Simulation summary

ScAgAs2 in P4/nmm, (101) surface, 10.7 Å film by r2SCAN meta-GGA → average DOS within approximately ±0.2 eV of the Fermi level 0.321 states/eV per atom
trigonal As2 C2 Hf1 Ti3 in #156 by TM → average DOS within approximately ±0.2 eV of the Fermi level 0.652 states/eV per atom
HfPt2Au, (110) film, about 12 Å thick by r2SCAN meta-GGA → average DOS within approximately ±0.2 eV of the Fermi level 0.318 states/eV per atom
hexagonal barium molybdenum telluride (BaMo3Te3) in #176, (0001) face, 11.4 Å slab by rMS-RPBEl → average DOS within approximately ±0.2 eV of the Fermi level 0.495 states/eV per atom